Within r2SCAN+rVV10, BaSi(PO4)2 (C2/m) is found to have a heat of formation of -2.88 eV atom⁻¹.
Within r2SCAN, tetragonal CePdCuSi2 (I-4m2) is found to have a heat of formation of -0.78 eV atom⁻¹.
Pb2MgTeO6 (Fm-3m) was studied in HSE06+D3, where its heat of formation equals -1.52 eV atom⁻¹.
trigonal LaAlTeO6 (P-31c) was studied in HSE06, where its heat of formation equals -2.45 eV atom⁻¹.
Within r2SCAN, tetragonal Ti2CuSi2 (P4/mbm) is found to have a heat of formation of -0.58 eV atom⁻¹.
HgCd4S5 (I-4) was studied in r2SCAN+rVV10, where its heat of formation equals -0.67 eV atom⁻¹.
orthorhombic Pd14Ru2CTe16 (Amm2) (no spin) was studied in r2SCAN, where its heat of formation equals -0.23 eV atom⁻¹.
triclinic Mg8Al8O7N8S (P1) was studied in HSE06, where its heat of formation equals -1.96 eV atom⁻¹.